DFT results

Crystal, Case, Functional, Remark, ¹⁷O a_iso [MHz], Smallest-magnitude principal value of the ¹⁷O hyperfine tensor [MHz], Intermediate-magnitude principal value of the ¹⁷O hyperfine tensor [MHz], Largest-magnitude ¹⁷O A-tensor principal component [MHz]
a-InGaZnO₄ at a low density of 4.75 g/cm³, "O atom (neighbours Ga at 1.78 Å (which has 4 O), Zn at 1.92 Å (4 O), Zn at 1.94 Å (3 O); 2.42 Å from the defect) at an O vacancy holding two H (charge +1; as two H on metals; the missing O was bonded to 1 In and 3 Zn; nearest metals Zn at 1.8 Å, In at 2.0 Å, Zn at 2.1 Å, Zn at 3.0 Å and Zn at 3.1 Å)", HSE06 on r2SCAN geometries, a learned potential made the glass; the structure isn't a minimum in HSE06; this form is never the stable one in HSE06, -27.0, -6.2, -6.3, -68.7